HSE06 gives oxygen vacancy near the a-La2O3/a-SiO2 interface (4.6 Å from interface 2 in a-SiO2, coordinated by 2 Si) (remark: one site in one model; this method missed its lab check) an isotropic Si-29 hyperfine coupling of the atom with the most spin (charge state +1) of -1102.4 MHz.

RPBE gives diffusion of the pair of substitutional Si and a vacancy on Al sites along the Σ3 (112)[1-10] symmetric tilt grain boundary in CsCl-type RhAl (remark: not checked against measurements) a migration barrier (along [1-10]) of 1.67 eV, a migration barrier (along [11-1]) of 2.13 eV, a migration barrier in the easiest direction minus the bulk's of -0.40 eV and a migration barrier in the easiest direction minus the bulk's, plus the segregation energy of -0.37 eV.